When a neutral gallium-on-gold antisite defect in tetragonal SrAu$_2$ZnGa [I-4m2] (25-atom supercell, elemental reference states) is calculated with SevenNet-0 (machine-learned potential), the formation energy is 0.43 eV.
When a neutral Sr vacancy in SrCaTe4 [P4/nbm] (24-atom cell, from the pure elements) is calculated with GGA-PBEsol, the formation energy is 4.09 eV.
When the neutral tellurium vacancy (3-fold site) in triclinic Ba$_2$NiTe$_4$O$_{10}$Cl$_2$ [P-1] (38-atom supercell, elemental reference states) is calculated with HSE (remark: doubtful), the formation energy is 7.46 eV.
We ran PET-OMat-S+D3(BJ) (machine-learned potential) on the neutral oxygen vacancy (site 2 of 3) in orthorhombic GeO$_2$ [Ima2] (in the germanium-rich limit, using a cell of 36 atoms) and found that its formation energy is 0.88 eV.
When a neutral N interstitial in InGaZnO4 [R3m] (28-atom cell, from the pure elements) is calculated with GGA-PBEsol, the formation energy is 4.66 eV.
When a neutral Zn-on-Ga antisite in Zn3GaAlN4 [Cc] (36-atom cell, from the pure elements) is calculated with HSE (remark: doubtful: it includes the strain energy of another functional's geometry), the formation energy is 2.33 eV.
We ran PET-MAD-S 1.6 (machine-learned potential) on the neutral francium self-interstitial in cubic Fr$_2$NaInBr$_6$ [Fm-3m] (30-atom supercell, elemental reference states) and found that its formation energy is 1.41 eV.
We ran HSE on the neutral chlorine vacancy (2-fold site) in monoclinic PbCdOCl$_2$ [P2$_1$/c] (40-atom supercell, elemental reference states) and found that its formation energy is 3.38 eV.